First-principles data

- ZrMoNiSi3 (Amm2): HSEsol lowest optical phonon at the zone centre (negative if imaginary) 149.0 cm⁻¹